Calculated properties

crystal, system, theory, remark, result
bare TiN(100) surface, "reaction [C2H6N]* + Ru(dmbd)(CO)3 → [C2H6N]Ru(dmbd)(CO)2* + CO (Ru(dmbd)(CO)3 = tricarbonyl(2,3-dimethylbutadiene)ruthenium) at a full inhibitor layer of bis(dimethylamino)dimethylsilane (bound by SiMe2(NMe2)2 → SiC4H12N* + C2H6N*; 1.1 per nm²), 1.78 nm² periodic slab model", rev-vdW-DF2//r²SCAN+rVV10, not checked against measurements; its electronic state is in doubt, "reaction energy to the adsorbed products, relative to the separated reactants 0.78 eV"
"Si(100)(2×1)-H, one H atop each dimer atom", "etch step F2(g) → F (on a further Si and a further Si) + F (on the site's own Si), with the surface's Si-Si parted (the first reaction of F2 near the Si-Si dimer bond of (*Ge)2(*SiH)SiH; Ge in place of two of the site's Si neighbours), in-plane supercell area: 1.18 nm2", ωB97M-V//r²SCAN+rVV10, not checked against measurements, reaction energy from the separated reactants to the product -6.22 eV
AlH(CH3)2Br* → Al(CH3)2Br* + H* on the Al-terminated Al3Ta(110) surface, -, optB88-vdW//rev-vdW-DF2, this method puts whole depositions too far uphill, "energy change of the surface reaction, each species adsorbed on its own 0.19 eV"
amorphous SiO2 with 4.1×10¹⁴ OH/cm², "reaction O-[C6H12BO2]* + MoO2Cl2 → O-MoOCl2(O[C6H12BO2])* at a full inhibitor layer of pinacolborane (bound by HBpin + H* → BC6H12O2* + H2; 2.8 per nm²), 1.45 nm² periodic slab model", HSE06-D3(BJ)//r²SCAN+rVV10, not checked against measurements; one patch of a glass that a learned potential made; the reference layer relaxed to a lower form; the slab has a lower form, "reaction energy to the adsorbed products, relative to the separated reactants -0.17 eV"
amorphous Si3N4 with 4.3 NH2 and 4.3 NH per 100 Å² of surface, "reaction N-H* + AlMe2(OiPr) → N-AlMe2* + iPrOH (AlMe2(OiPr) = isopropoxodimethylaluminium), 1.16 nm² periodic slab model", HSE06-D3(BJ)//r²SCAN+rVV10, not checked against measurements; its edge-sharing tetrahedra may be unusually reactive; one patch of a glass that a learned potential made; the slab has a lower form, "reaction energy to the adsorbed products, relative to the separated reactants -1.76 eV; reaction energy to the fully separated products, referenced to the separated reactants -0.89 eV; energy of desorption of the volatile product 0.87 eV"
the reaction HCN* → CH* + N* on Hf/N-terminated HfN(100), -, optB88-vdW//rev-vdW-DF2, not checked against measurements; the program warned about an electronic state, "energy change of the surface reaction, each species adsorbed on its own 1.89 eV"
dissociation step *CH2CHCHCHCHCHCC → *CHCHCHCC + *CH2CHCH on the (111) facet of Cu, -, RPBE//rev-vdW-DF2, not checked against measurements, "energy change of the surface reaction, each species adsorbed on its own 1.48 eV"
pristine Ru(0001), "reaction Ru(tmm)(CO)3 → Ru(tmm)(CO)2* + CO* (Ru(tmm)(CO)3 = tricarbonyl(trimethylenemethane)ruthenium) at a full inhibitor layer of trimethylamine (bound by NMe3 → C3H8N* + ½ H2; 3.2 per nm²), less one molecule per cell,, 1.57 nm² periodic slab model", optB88-vdW//r²SCAN+rVV10, "not checked against measurements; the inhibitors move aside, over an unknown barrier", "reaction energy to the adsorbed products, relative to the separated reactants -2.44 eV"
splitting of chemisorbed or physisorbed CH3OH into CH3* + OH* on aluminum-terminated θ-CuAl2(001), -, r²SCAN+rVV10//rev-vdW-DF2, not checked against measurements, "energy change of the surface reaction, each species adsorbed on its own -1.88 eV"
the reaction SiH2Cl2* → SiHCl2* + H* on Co/Si-terminated CoSi(100) precovered with 8.5 Cl per nm², 1.17 nm² cell, optB88-vdW//rev-vdW-DF2, "not checked against measurements; the surface itself rearranges; it may split as it lands; the layer rearranges into a higher form than its reference, and a lower one may exist; the products may have a lower form, or attract", "energy change of the surface reaction, each species adsorbed on its own 1.34 eV"
"α-Al2O3(0001), hydroxylated, 15.3 bridging OH groups/nm²", "reaction O-H* + O-Hf(OH)3* → (O)2Hf(OH)2* + H2O (condensation; following O-H* + HfCl4 → O-HfCl3* + HCl and then O-HfCl3* + H2O → O-HfCl2(OH)* + HCl and then O-HfCl2(OH)* + H2O → O-HfCl(OH)2* + HCl and then O-HfCl(OH)2* + H2O → O-Hf(OH)3* + HCl; the grafted Hf is bonded to one O and two OH of the surface), 1.37 nm² simulation cell", r²SCAN+rVV10, not checked against measurements, "ΔE_rxn (separated products) 1.72 eV; best-site reaction energy, products separated 1.54 eV; energy change of reaction up to the adsorbed products 0.29 eV; energy required to desorb the gaseous product 1.44 eV"
glassy Si2N2O, "reaction Si-O + HF → Si-F + H-O of one molecule with one Si-O bond, single site chosen for a low-energy transition state: bond length 1.63 Å, Si under attack with 3 O and 1 N neighbors, departing O with 2 Si neighbors and a bond angle of 122°", r²SCAN on r²SCAN+rVV10 geometries, the same calculation in r2SCAN+rVV10 missed its lab check on reaction energies; a learned potential made the glass; the attacked bond doesn't fully break, reaction energy relative to the gas-phase molecule and the pristine glass (negative = exothermic) -0.58 eV
breakup of surface-bound RhCl(PF3) into adsorbed RhCl and PF3 fragments on the (111) face of rhodium already carrying 4.0 CO per square nanometer, periodic surface cell of 1.01 square nanometres, optB88-vdW//rev-vdW-DF2, this method puts whole depositions too far uphill, "energy change of the surface reaction, each species adsorbed on its own -0.05 eV"
pristine W(110), "reaction SiH(NMe2)3 → Si(NMe2)3* + H* (SiH(NMe2)3 = tris(dimethylamino)silane) at a full inhibitor layer of (dimethylamino)trimethylsilane (bound by SiMe3(NMe2) → SiC5H14N* + ½ H2; 2.0 per nm²), 1.48 nm² periodic slab model", r²SCAN+rVV10, "not checked against measurements; a product has no bond to the surface, and might desorb; other bonds change too", "reaction energy to the adsorbed products, relative to the separated reactants -2.25 eV"
organosilicate glass (SiCOH) with two methyl groups to three Si (modelled as Si27C18O45H54), "reaction Si-O + HCl → Si-Cl + H-O of one molecule with one Si-O bond, at one 1.62 Å bond picked as typical, with the attacked Si bonded to 4 O, and the leaving O to 2 Si at an angle of 139° to the bond", r²SCAN on r²SCAN+rVV10 geometries, the same calculation in r2SCAN+rVV10 missed its lab check on reaction energies; the glass is a bond-switching model, reaction energy relative to the gas-phase molecule and the pristine glass (negative = exothermic) 0.58 eV
"loss of one Cl atom from adsorbed BCl3 to the Mo(321) surface, leaving BCl2* and Cl*, at a boron precoverage of 23.4 atoms per nm²", periodic surface cell of 1.11 square nanometres, rev-vdW-DF2, not checked against measurements; the surface itself rearranges; the layer rearranges into a lower form than its reference; an adsorbed state may be short-lived; the layer has a lower arrangement that the search missed, "energy change of the surface reaction, each species adsorbed on its own -0.32 eV"